Crystal, Functional, Remark, Result
a-Ti0.6Ga0.4O1.8/GaN interface, r2SCAN with hybrid band edges, a learned potential made the glass; this method failed a lab check: barrier for electrons, CBO (barrier for electrons) 1.04 eV
Fm-3m Cu(111) on P21/c Mg3P2O8(011), r2SCAN+rVV10 with HSE06 band edges, this method failed a lab check: a barrier's change between two metals on one substrate, n-type barrier height 2.90 eV; p-type barrier height 4.34 eV
body-centered cubic Nb(100) contact to orthorhombic Gd3NbO7(010), r2SCAN+rVV10 with HSE06 band edges, this method failed a lab check: a barrier's change between two metals on one substrate; 4f levels left out, n-type barrier height 0.889 eV; p-type barrier height 3.37 eV
Zn(0001)/ZrO2(101) (tetragonal zirconia structure), r2SCAN+rVV10 with HSE06 band edges, -, n-type barrier height 1.41 eV
Im-3m Mo(110) on F-43m CuI(110), r2SCAN+rVV10 with HSE06 band edges, this method failed a lab check: a barrier's change between two metals on one substrate, n-type barrier height 0.909 eV; p-type barrier height 1.65 eV
Pt(111)/ZrO2(100) (polar orthorhombic hafnia structure), r2SCAN+rVV10 with HSE06 band edges, -, n-type barrier height 2.03 eV
hexagonal Zr(0001) contact to tetragonal CuAlSe2(101), r2SCAN+rVV10 with HSE06 band edges, this method failed a lab check: a barrier's change between two metals on one substrate, n-type barrier height 0.618 eV; p-type barrier height 1.69 eV
Pt(001)/Li2SiO3(100) (lithium metasilicate type), r2SCAN+rVV10 with HSE06 band edges, -, n-type barrier height 3.83 eV